At the HSE level, NbIr(001) surface (Pmma) (thickness t = 9.6 Å) (remark: doubtful: it includes the strain energy of another functional's geometry) shows an E_surf of 2.54 J m-2.
At the GGA-PBEsol level, MgYAu4Zn2(11-20) surface (R-3m) (thickness t = 11.2 Å) shows an E_surf of 1.13 J m-2.
According to N12, Sc3Ru2IrAl3(10-10) surface (P-62m) (thickness t = 5.9 Å) (remark: doubtful: it includes the strain energy of another functional's geometry) has an E_surf of 1.94 J m-2.
At the GGA-PBEsol level, Ti2Ni(110) surface (Cmcm) (thickness t = 8.5 Å) shows an E_surf of 2.30 J m-2.
At the r²SCAN level, RbIO2F2(100) surface (Pca21) (thickness t = 12.7 Å) shows an E_surf of 0.23 J m-2.
According to r²SCAN, K2TlBr3(001) surface (Immm) (thickness t = 7.0 Å) has an E_surf of 0.26 J m-2.
At the GGA-PBEsol level, CaRhGa3(100) surface (I4mm) (thickness t = 10.5 Å) shows an E_surf of 1.09 J m-2.
According to r²SCAN, AuSnAs(100) surface (C2) (thickness t = 10.0 Å) has an E_surf of 0.51 J m-2.
According to GGA-PBEsol, BaPdGe(001) surface (P213) (thickness t = 10.1 Å) has an E_surf of 0.97 J m-2.
According to PET-MAD-S 1.6 (machine-learned potential), the (110) surface of ZrTi2Ru3 (P4/mmm) (8.8 Å film) has an E_surf of 2.54 J m-2.
According to r²SCAN, Y3MnAl3Si2(10-10) surface (P-62m) (thickness t = 17.7 Å) (remark: not the ground state; doubtful: it includes the strain energy of another functional's geometry) has an E_surf of 1.37 J m-2.
At the HSE level, the (010) surface of GaAl4PAs4 (Imm2) (10.0 Å film) shows an E_surf of 0.83 J m-2.
According to vdW-DF-cx, the (001) surface of HfNbSn (I4/mmm) (15.2 Å film) (remark: doubtful: it includes the strain energy of another functional's geometry) has an E_surf of 1.38 J m-2.
At the PET-OMAD-S (machine-learned potential) level, Au2AgIn(100) surface (I-4m2) (thickness t = 10.2 Å) shows an E_surf of 1.03 J m-2.
At the PET-OMAD-S (machine-learned potential) level, WRuCu2Al6(010) surface (Amm2) (thickness t = 6.4 Å) shows an E_surf of 1.51 J m-2.
According to MACE-MPA-0 (machine-learned potential), the (110) surface of ScPtPdIn (F-43m) (6.9 Å film) has an E_surf of 1.01 J m-2.